compound	system	functional	density [g/cm^3]	effective frequency of the polar lattice vibrations [cm^-1]
polar orthorhombic (Pca21) ZrO2 with Sr on 3.12% of the cation sites and compensating vacancies on 1.56% of the O sites	(111) film at -3% biaxial strain, one quasi-random Zr31SrO63 cell	r2SCAN+rVV10	6.176	312